Computed values

Formula, Symmetry, Case, lab value, Theory, Result
NaSr3SbO6, C2/c, -, -, HSE, calculated least direct gap 4.50 eV
Ba2GaNbO6, P-3m1, -, -, r²SCAN, calculated band gap 3.5 eV
Sr8Au2Se7, R-3m, NSP calculation, -, r2SCAN+rVV10, density 5.38 g/cm³; cohesive energy 4.53 eV/atom
beryllium silicon nitride, P212121, -, -, r²SCAN, "density-of-states mass of the electrons 0.93 mₑ; density-of-states mass of the holes 4.16 mₑ; electrons' least distance to the next band, among the states near their edge 0.14 eV; electron mass in the lightest direction 0.45 mₑ; electron mass in the heaviest direction 0.81 mₑ; distance from the electrons' edge to the other spin's 0.00 eV"
Bi4Ge5HO14(BO3), P1, -, -, r2SCANh, calculated least direct gap 4.67 eV; density 5.97 g/cm³; energy above competing phases 67 meV/atom
copper(I) iodide, Cmcm, -, "CuI (F-43m): formation enthalpy -67.8 kJ/mol, or -0.351 eV/atom (298.15 K)", HSE06+D3, energy of formation -0.2 eV per atom
ZnMoN2, P63/mmc, -, -, r²SCAN, volume 10 Å³ per atom
Ca3(BO3)2, R-3c, (0001) surface, -, r²SCAN, ionization potential 5.5 eV